Computed values

Hf2Si3C5 (space group #160), (0001)-plane biaxial strain: +1%
functional: PBE
V/N: 12.9 Å3/atom